With HISS, we obtain for the (010) surface of RaCoN3 (C2/m) (4.5 Å film) an IP of 2.71 eV.
Calculations on AlIn₃GaN₅ (Imm2) with r2SCAN+D3(BJ)+SOC yield an average volume per atom of 13.4 Å^3/atom.
With LDA, we obtain for a two-dimensional crystal of P₂S₃ (Pmn2₁) (3 ML) a computed minimum direct energy gap of 2.339 eV.
Calculations on the (10-10) surface of Au5Al (P-62m) (17.2 Å film) with HSE12s yield a N(E) within ~0.2 eV of E_F of 0.283 states/eV per atom.
With r2SCAN, we obtain for the (10-11) surface of RhCo2Al4 (R-3m) (10.4 Å film) a total magnetic moment per atom of 0.16 μ_B/atom.
Calculations on Heusler InNi₂Zr (Fm-3m) with r2SCAN yield a N(E) within ~0.4 eV of E_F of 0.707 states/eV per atom.
Calculations on Ge₂Si₃C₂ (R3m) with HSE06 yield a N(E) within ~0.4 eV of E_F of 0.097 states/eV per atom.
Calculations on Al₃InAsSb₃ (Cm) with HSE06 yield an electron effective mass of 0.12 m0.